According to SevenNet-0 (machine-learned potential), Pd6GeSi2 (P-6) (remark: without LO-TO splitting) has an ω_max(Γ) of 312 cm^-1.

According to PET-OMat-S (machine-learned potential), HfTaNbN₃ (P2₁/m, no. 11) (-0.8% [100] uniaxial strain) has a ΔE vs. the undeformed cell of 0.629 meV atom⁻¹ and a σ (uniaxial, tension positive) of -2.244 GPa.

At the PBE level, GaAlAs₂ (P3m1, no. 156) shows a lowest Γ-point phonon frequency excluding acoustic modes (imaginary reported as negative) of 63.15 cm^-1.

According to PBE, Pt3Si7 (Im-3m) has a mean density of states in a window of roughly ±0.4 eV centred on EF of 0.312 states/eV per atom.

At the PBE level, In₃PSb₂ (I4̄m2, no. 119) shows a ρ_calc of 5.221 g/cm^3, a nearest-neighbor distance averaged over all atoms of 2.745 angstrom, a length of lattice vector a of 4.525 angstrom, a c of 19.23 angstrom and a mean bond length between the P site and its 4 nearest neighbours of 2.655 angstrom.

According to PBE, Pd₃In₅Al (P3m1, no. 156) has a mean density of states in a window of roughly ±0.2 eV centred on EF of 0.358 states/eV per atom.

At the PBE level, RuNi (P3m1, no. 156) (remark: doubtful: it includes the strain energy of another functional's geometry) shows a formation energy per atom of 0.13 eV/atom.

According to HSE03, YSc₄GaN₆ (Cm, no. 8) (same cell size and shape as YSc₄InN₆) has a computed band gap of 1.21 eV.

According to SevenNet-0 (machine-learned potential), Li₂NiIn (F4̄3m, no. 216) (+2.4% (111) biaxial strain) has a V/N of 15.6 A^3/atom.

At the MACE-MPA-0 (machine-learned potential) level, FePdNi (Imm2, no. 44) shows a lowest Γ-point phonon frequency excluding acoustic modes (imaginary reported as negative) of 139.7 cm^-1.

At the PBE+D3(BJ) level, NbW3Se6Te2 (Pm) (+1.6% uniaxial strain along [010]) (remark: doubtful) shows a mean density of states in a window of roughly ±0.4 eV centred on EF of 0.275 states/eV per atom.

At the PBE level, Na₂CoRuO₄ (C2/m, no. 12) shows a length of lattice vector a of 10.95 angstrom, a cell parameter along the b axis of 3.027 angstrom, a c of 5.298 angstrom, a ρ_calc of 5.173 g/cm^3, a nearest-neighbor distance averaged over all atoms of 2.132 angstrom and a β (conventional cell) of 99.34 deg.

At the LDA level, HfNbCN (P4/mmm, no. 123) (+1% (001) biaxial strain) shows a computed band gap of 0.00 eV.

At the PBE+D3(BJ) level, TaSbCl (P3m1, no. 156) shows a length of lattice vector a of 3.150 angstrom, a c of 7.494 angstrom, a ρ_calc of 8.720 g/cm^3 and a nearest-neighbor distance averaged over all atoms of 2.670 angstrom.

According to PBEsol, Hf₂GeO₆ (Immm, no. 71) has a V/N of 10.2 A^3/atom.

At the PBE level, SnSiO₄ (C2, no. 5) (-1% (001) biaxial strain) shows a computed band gap of 2.86 eV.